When ZrSc$_{3}$GeAs$_{3}$ in Pm-3m is calculated with r²SCAN, the atomic volume is 20.5 Å³ per atom.